In3GaAl3P7 (R3m), -1% biaxial strain in the (0001) plane by DFT-HSE06 -> volume 22.3 Å³ per atom
Fe14CoPt (I4/mmm, #139) by DFT-PBEsol -> volume 11.4 Å³ per atom
Ca5Ga2As4 (Cmce) by DFT-HSE06 (remark: doubtful) -> calculated smallest direct gap 0.302 eV
ZrVSi2O7 (C2), spins alternating (110) planes by DFT-r2SCAN -> net magnetic moment 0.00 μB per atom
Mn2C (Pnnm, #58) by PBEsol+DMFT -> largest lasting moment of a d shell in the paramagnet 0.994 μB, largest instantaneous moment of a d shell 2.189 μB, mass enhancement of the quasiparticles 2.237
TaMnIrRh (I-4m2, #119) by PET-OMat-S (machine-learned potential) (remark: doubtful: it relaxed to a cell whose proportions differ from the given one's by over 8%) -> formation energy -0.46 eV per atom
CsUCuSe3 (Cmcm, #63) by DFT (LDA) -> density of states within about 0.4 eV of the Fermi level 1.082 states/eV per atom, spin polarisation near the Fermi level 96.81 %, largest spin moment on one atom 1.826 μB
CrFe3 (P-6m2, #187) by PET-OMat-S (machine-learned potential) -> formation energy 0.12 eV per atom
Fe2PtAl3 (P4/mmm), +2% uniaxial strain along [100], other dimensions held by DFT-PBEsol -> net magnetic moment 0.09 μB per atom
Mn4VFeSi2N2 (I422, #97) by PET-OMat-S (machine-learned potential) -> lowest optical phonon at the zone centre (negative if imaginary) 120.5 cm⁻¹
WSb2 (Pnnm, #58) by PET-OMAD-S (machine-learned potential) -> volume 22.6 Å³ per atom
CaCdOS (P6_3mc, #186), uniaxially strained by +0.5% along [0001] by PET-MAD-S 1.6+D3(BJ) (machine-learned potential) -> volume 19.2 Å³ per atom
Hf3Cr2C2N3 (I4mm, #107) by M06-SX -> calculated band gap 0.00 eV
Zn3Al2S5Se (R3, #146) by TASK -> hole mass (harmonic mean over directions) 1.343 m_e, median energy of the optical transitions 8.104 eV
NaAgI6 (P-1, #2) by PET-OMAD-S (machine-learned potential) -> shear modulus (Hill average) 4.58 GPa, Young's modulus (Hill average) 11.98 GPa, Poisson's ratio (Hill average) 0.307, longitudinal speed of sound in a polycrystal 1.907 km/s, transverse speed of sound in a polycrystal 1.006 km/s, elastic Debye temperature 97.21 K
HfTiIr2Co2Ga2 (P-4m2) by DFT-r2SCAN -> formation energy -0.71 eV per atom
ordered Cr2Al0.5Ga0.5 (P4/nmm, #129) by DFT-r2SCAN (remark: doubtful: the cells may be in different spin or electronic states, so their differences needn't come from the stated change) -> bulk modulus 205 GPa
Ru2Co2Al7 (C2/m, #12) by BEEF-vdW -> volume 14.2 Å³ per atom
ZrIr3Ge2Si2 (Pm) by DFT-r2SCAN -> mean distance from the Ir site to its first shell of neighbours 2.643 Å
Ba2SnO2S2 (P2_1/m, #11) by MACE-MPA-0 (machine-learned potential) -> lowest optical phonon at the zone centre (negative if imaginary) 33.30 cm⁻¹
Ta2MoSi2C5 (P3m1, #156), P3m1 atomic arrangement with 43% mixed pairs by DFT (LDA) -> density of states within about 0.4 eV of the Fermi level 0.437 states/eV per atom
Hf2N2Se (P6_3/mmc, #194), (0001)-plane biaxial strain: +0.8% by PET-OMat-S (machine-learned potential) -> energy relative to the unstrained cell 2.053 meV/atom, mean in-plane stress, positive in tension 2.807 GPa
NdAs2O4Cl (P4/mmm, #123) by BEEF-vdW -> volume 15.2 Å³ per atom
ordered InP0.8Sb0.2 (I-4m2, #119) by DFT-PBEsol -> calculated band gap 0.00 eV